First-principles data

At the RPBE level, intergranular diffusion of zinc along the Σ3(111)[1-10] symmetrical tilt boundary of bcc molybdenum (remark: the same calculation in r2SCAN missed its lab check) shows an Em(Zn_Mo–V_Mo) along [1-10] of 1.20 eV, an Em(Zn_Mo–V_Mo) along [11-2] of 1.20 eV, an Em(Zn_i) along [1-10], interstitial or interstitialcy of 1.40 eV and an Em(Zn_i) along [11-2], interstitial or interstitialcy of 1.40 eV.
At the RPA@PBEsol//r2SCAN+rVV10 level, a 4-atom Zn cluster on monolayer WS2 (unreacted with the surface) (remark: not checked against measurements; its convergence wasn't tested) shows a relative energy of the upright or heaped isomer with respect to the flat-lying isomer of -0.15 eV.
According to RPBE, diffusion of the N self-interstitial along the Σ17 (410)[001] symmetric tilt grain boundary in rock-salt TiN (remark: not checked against measurements) has a segregation energy relative to the same defect in bulk TiN (negative = favourable) of -4.20 eV.
At the HSE06 level, interstitial Si in diamond cubic Si (space group Fd-3m) (net spin 0 μB at charge +2 and 1 μB at charge +1) (remark: one charge is never the lowest (negative U); such energies were too low in their lab check) shows a Franck-Condon photoionization energy for electron release from charge +1 of 0.80 eV and a vertical emission energy for radiative capture of a hole by the defect in charge state +1 of 0.33 eV.
At the r2SCAN+rVV10 level, a ferroelectric Pca2_1 Hf0.5Zr0.5O2(001) film sandwiched between O-terminated RuO2(100) electrodes under short-circuit conditions (8 cation planes thick, ordered alloy, rutile RuO2 strained to fit the film, abrupt single-domain model, polarization counted from cubic fluorite, with 1/2 O removed and 1/2 F added for each outermost cation at its top interface, polarized toward the top interface) (remark: the same calculation in HSE06 missed its lab check; an electrode reconstructed) shows an electron Schottky barrier height with polarization pointing away from the interface of 3.61 eV, an electron SBH at the interface on the head side of the polarization vector of 2.20 eV, an EF − EV at the interface that the polarisation points away from of 0.99 eV and an EF − EV at the interface that the polarisation points towards of 2.40 eV.
At the HSE06 level, Ca on Hf's site next to Ta on Hf's site in monoclinic HfO2 (space group P21/c) (in its lowest form at each charge) (remark: not checked against measurements) shows a double acceptor level (−/2−) above Ev of 5.03 eV, a pressure coefficient of the (-1/-2) transition level relative to the valence band maximum of 16 meV/GPa and a ∂(E_CBM − ε(-1/-2))/∂P of -16 meV/GPa.
According to optB88-vdW, moly disulfide (space group P6_3/mmc) (2H, (0001)[2-1-10] shear, all other stress components relaxed) has a shear stress (true) at 8.8% applied shear strain of 0.51 GPa and a shear stress (true) at 10.5% applied shear strain of 0.41 GPa.
At the HISS + one-dimensional multiphonon theory with HSE06 coupling level, a Hg atom occupying an In lattice site in bixbyite diindium trioxide (space group Ia-3) (In site with 6 O ligands, mean bond length 2.19 Å, net spin moment 1 μB when the charge is 0 and 0 μB when it is -1) (remark: the host also self-traps holes; from an extrapolated curve; other routes probably dominate; such values missed their lab check badly, and real capture can be far faster) shows a hole capture cross section by direct multiphonon emission at 300 K for the defect in charge state -1 of 4.4e-17 cm².
According to binary-encounter-Bethe (BEB) theory on G0W0 levels//ωB97X-D3(BJ), gaseous C4F10 (name: decafluorobutane) (remark: not checked against measurements) has an electron energy at the peak of the ionisation cross section of 121 eV.
At the r2SCAN + harmonic transition-state theory level, oxygen vacancy near the a-Al2O3/a-InGa3Zn2O8 interface (2.3 Å into the amorphous InGa3Zn2O8 from interface 2, total charge 0, reaction: the O vacancy + H2 → 2 H on its cations) (remark: one path at one site in one model; only one step of a longer route, starting from an intermediate; only H's modes are counted; no tunnelling; not checked against measurements) shows a forward kinetic isotope effect, kH/kD, at 125 °C of 2.1, a forward kinetic isotope effect, kH/kD, at 400 °C of 1.8, a deuterium kinetic isotope effect (kH/kD) for the backward reaction at 125 °C of 1.2 and a deuterium kinetic isotope effect (kH/kD) for the backward reaction at 400 °C of 1.2.
According to detailed balance with unit sticking on rev-vdW-DF2, Hacac adsorbed on Co/Si-terminated CoSi2(110) (Hacac: acetylacetone (enol)) (remark: this method missed its lab check on binding energies) has a log₁₀ of the desorption rate coefficient in s⁻¹ at 200 °C of 3.6, a log₁₀ of the desorption rate coefficient in s⁻¹ at 300 °C of 6.6 and a log₁₀ of the desorption rate coefficient in s⁻¹ at 400 °C of 8.6.
At the r2SCAN level, the Ni interstitial in sapphire (aluminum(III) oxide) (electrically neutral) shows a distance between Ni and its 2 nearest O neighbours of 1.83 angstrom, a Ni–O stretching force constant for the 2 nearest O neighbors of 16.3 eV/Å², a distance between Ni and its nearest Al neighbour of 2.15 angstrom, a Ni–Al stretching force constant for the nearest Al atom of 11.2 eV/Å², a 2nd shortest Ni-Al interatomic distance around Ni of 2.22 angstrom and a bond-stretching force constant between nickel and its 2nd closest aluminum atom of 6.8 eV/Å².
According to PBE0-D3(BJ)/SMD//B3LYP-D4, Ta–O bond cleavage in TaO(OH)2-OTaO(OH)2 (a cluster model of Ta2O5) by HF in aqueous solution (2 additional explicit waters, etchant concentration 1 mol/L, via initial coordination of the entering group to the metal) (remark: this method missed its lab check; in ωB97M-V/SMD it lies below a neighboring minimum, so is no barrier from that side; includes the metal's uptake of water; the metal may hold too few waters; forms with a further bridge, which can be much lower, were left out) has a Gibbs free energy of the first transition state (Ta-F bond formation and H transfer) relative to the separated reactants at 25 °C of -25.4 kJ mol⁻¹.
According to HSE06, a Si dangling bond (backed by two Si and one Ge) near the interface of SiO2 on Si0.5Ge0.5(001) strained to Si (0.8 Å into the Si0.5Ge0.5 from interface 2, total charge +1, reaction: Si-H + H in a bond of the channel → bare Si + H2) (remark: one path at one site in one model; the H2 is bound to the site; this method missed its lab check) has an E_saddle w.r.t. isolated dangling bond (q = 0) + H2(g) + hole at the Si0.5Ge0.5 VB edge of 0.92 eV and a product-state energy referenced to the neutral dangling bond alone, gaseous H2 and a hole at the valence band edge of Si0.5Ge0.5 of 0.57 eV.
At the DD-PBE0 on HSE06 geometries level, a Pt atom occupying a Ga lattice site in α-gallium mononitride (charge -1, spin 1, about C3v symmetry, nucleus: Ga with 4 N at 1.93 to 1.95 Å, 6.38 Å from the atom with the most spin, mean of 6 alike) (remark: the isotropic part lacks core polarization) shows a ⁶⁹Ga isotropic hyperfine coupling of 3.27 MHz and a b(⁶⁹Ga) (axial hf term, A∥ = a + 2b) of 0.27 MHz.
At the r2SCAN+rVV10 level, a Ru atom occupying a Mg lattice site in ZnMgSe2 (space group P-4m2) (chemically ordered alloy) (remark: the spin is unsure) shows a local magnetic moment on the Ru atom in charge state -1, within its PAW sphere of 2.28 μ_B.